{"compound": "RbCdInIBr5", "space_group": "P1", "method": "MACE-MPA-0+D3(BJ) (machine-learned potential)", "remark": "doubtful: the cell and its end members may not have kept one structure", "alloy formation enthalpy from the P312 parent compounds RbCdInBr6 and RbCdInI6 [meV/atom]": -3.032}